According to r2SCAN, of the electrons alone, at long wavelengths, Bi2O2(TeO3) (Cmc21) has a birefringence of 0.088 and a refractive index n of 2.390. In experiments on Bi2O2(TeO3) (smirnite, Aem2), the refractive index is 2.35 (at 589 nm, least principal value).